[r²SCAN+rVV10] β-Si3N4(0001) with NH2 at 6.0 × 10¹⁴ cm⁻² and NH at 6.0 × 10¹⁴ cm⁻², reaction Al-N-H* + TaCl5 → Al-N-TaCl4* + HCl (next cycle's ligand exchange; following N-H* + AlMe3 → N-AlMe2* + CH4 and then N-AlMe2* + NH3 → N-AlMe(NH2)* + CH4 and then N-AlMe(NH2)* + NH3 → N-Al(NH2)2* + CH4; the grafted Al is bonded to one N and two NH2 of the surface), 1.50 nm² surface cell: new Ta-N bond length in the product = 1.91 Å